First-principles data

When NaGdO2 (I41/amd) is calculated with r2SCAN (on a learned potential's structures, which DFT didn't relax again where its forces were small, with any size correction from that potential's own relaxations), the diffusion barrier of oxygen vacancies along the easiest route is 0.63 eV. We ran r2SCAN+rVV10 on Tl2CeAg2Te4 (C2/m) and found that its theoretical smallest direct gap is 0.29 eV and its theoretical energy gap including spin-orbit interaction is 0.14 eV.